DFT results

Crystal; Space group; Case; Functional; Remark; Result
rhombohedral BiSb3Te6; R3m; biaxially strained by +4.5% in the (010) plane; MACE-MPA-0+D3(BJ) (machine-learned potential); -; "strain-induced change in total energy 23.54 meV per atom; direction-averaged in-plane stress σ_ip (positive for tension) 2.281 GPa"
PdNi3Ge4; Pm; -2% uniaxial strain along [100]; SevenNet-0 (machine-learned potential); -; "strain-induced change in total energy 0.980 meV per atom; stress along the uniaxial loading direction (positive for tension) -1.121 GPa"
Cd2In3GaO8; R-3m; +1.6% biaxial strain in the (0001) plane, other dimensions held; MACE-MPA-0 (machine-learned potential); -; "strain-induced change in total energy 6.688 meV per atom; direction-averaged in-plane stress σ_ip (positive for tension) 4.676 GPa"
monoclinic MgGeO3; C2/m; biaxially strained by -1.5% in the (001) plane; SevenNet-l3i5 (machine-learned potential); -; "strain-induced change in total energy 1.318 meV per atom; direction-averaged in-plane stress σ_ip (positive for tension) -1.507 GPa"
Na2CO3; C2/m; -1% biaxial strain in the (010) plane; r²SCAN; -; "strain-induced change in total energy 0.714 meV per atom; direction-averaged in-plane stress σ_ip (positive for tension) -1.097 GPa"
rhombohedral Cd5Hg3S7Se; R3m; uniaxial strain ∥ [0001]: +4.5%, transverse dimensions constant; PBE; -; "strain-induced change in total energy 13.60 meV per atom; stress along the uniaxial loading direction (positive for tension) 3.543 GPa"
Ba2SrPbHf4O12; I4/mmm; -0.8% uniaxial strain along [100]; PET-OMat-S (machine-learned potential); -; "strain-induced change in total energy 0.665 meV per atom; stress along the uniaxial loading direction (positive for tension) -1.855 GPa"
orthorhombic Pb2TiSnO6; Pmm2; biaxially strained by -0.5% in the (001) plane; SevenNet-0 (machine-learned potential); -; "strain-induced change in total energy 0.298 meV per atom; direction-averaged in-plane stress σ_ip (positive for tension) -0.609 GPa"
wurtzite InSb; P63mc; shear strain of +0.75% between the [0001] and [11-20] directions; PBEsol; -; "strain-induced change in total energy 0.098 meV per atom; shear component of the stress tensor 0.122 GPa"
orthorhombic MgAl3; Cmmm; biaxially strained by +1.5% in the (001) plane; PBEsol; doubtful; strain-induced change in total energy 2.171 meV per atom
orthorhombic Mo2Fe; Fmmm; ε_[001] = +3%, uniaxial; EAM (force field); -; "strain-induced change in total energy 10.08 meV per atom; stress along the uniaxial loading direction (positive for tension) 7.500 GPa"
monoclinic Hf2ZrTiO8; P2; ε_[001] = +1.6%, uniaxial; PBEsol; -; "strain-induced change in total energy 0.898 meV per atom; stress along the uniaxial loading direction (positive for tension) 1.368 GPa"